First-principles data

Formula & Symmetry & Case & Theory & Remark & CBM effective mass [m₀] & experiment \\
\hline
Be$_2$Si$_2$P$_3$Bi & C2, No. 5 & - & SCAN+rVV10 & - & 0.23 & - \\
Ga7PAs6 & R3m & - & DFT (PBEsol) & - & 0.04 & - \\
BAlN$_2$ & Pca2$_1$, No. 29 & (001) in-plane biaxial strain of +3% & DFT (PBEsol) & - & 0.65 & - \\
C3H5AuClN & P21/m & - & HLE17 & doubtful & 2.69 & - \\
pseudobrookite Sc$_2$TiO$_5$ & - & (001) in-plane biaxial strain of +2.4% & DFT (r2SCAN) & doubtful: two programs disagree under PBEsol & 6.70 & - \\
C$_{10}$H$_{10}$O$_4$Se$_2$ & P-1, No. 2 & lattice fixed to that of C$_{10}$H$_{10}$O$_4$S$_2$ & r²SCAN+D3(BJ) & doubtful & 1.50 & - \\
Sr2Nb2O7 & C2/m & - & DFT (r2SCAN) & doubtful & 2.20 & - \\
Ca$_4$Bi$_4$O$_8$IBr$_3$ & Cm, No. 8 & (010) in-plane biaxial strain of -1.5% & DFT (PBEsol) & - & 0.62 & - \\
Cs$_2$CuAuCl$_2$Br$_4$ & I4/mmm, No. 139 & uniaxially strained by -2% along [100] & DFT (r2SCAN) & - & 0.26 & - \\
CCl$_3$F$_3$Si & C2/m, No. 12 & - & HSE06+D3 & - & 1.31 & - \\
SrCdTi$_2$N$_4$ & P4mm, No. 99 & - & DFT (r2SCAN) & - & 0.39 & - \\
BaMgAg$_2$Ta$_2$O$_8$ & P-3, No. 147 & - & N12 & - & 0.54 & - \\
Ba$_2$LaTaO$_6$ & R-3, No. 148 & (11-20) biaxial strain, ε$_∥$ = -1.5%, ε$_⊥$ = 0 & DFT (PBEsol) & doubtful: the cells may differ in a second way, such as a distortion that only some of them made, so their differences needn't come from the stated change & 0.74 & - \\
V$_4$Fe$_2$NiPtSn$_4$ & I-4, No. 82 & - & DFT (r2SCAN) & doubtful & 1.85 & - \\
Au$_2$CdGeS$_4$ & Pmn2$_1$, No. 31 & (100) in-plane biaxial strain of -1.6% & DFT (PBEsol) & - & 0.51 & - \\
C$_{14}$H$_8$Te$_2$ & P2$_1$/c, No. 14 & - & r²SCAN+D3(BJ) & - & 1.80 & - \\
C$_6$H$_{12}$N$_2$O$_8$ & P-1, No. 2 & - & HISS & - & 5.18 & - \\
Y$_2$NiZnO$_6$ & C2/m, No. 12 & - & DFT (r2SCAN) & - & 1.74 & - \\
Li$_{12}$As$_2$BiP & Imm2, No. 44 & under uniaxial strain of -3.6% in the [010] direction, other dimensions fixed & PBEsol+D3(BJ) & - & 0.27 & - \\
wurtzite GaAs & P63mc & +5.4% shear strain between [0001] and [1-100] & r²SCAN+D4 & - & 0.06 & unstrained GaAs (cubic, F-43m): electron mass = 0.067 m_e (300 K) \\
Sc$_3$BiSeS$_5$ & P2$_1$/m, No. 11 & - & DFT (r2SCAN) & - & 1.34 & - \\
Mg$_5$S$_2$SeTe$_2$ & Cm, No. 8 & - & DFT (r2SCAN) & - & 0.23 & - \\
Bi2TeO6 & Aea2 & -1.5% biaxial strain in the (001) plane & DFT (PBEsol) & - & 0.46 & - \\
ordered La$_2$S$_{0.5}$Se$_{2.5}$ & Immm, No. 71 & - & EV93 & - & 0.58 & - \\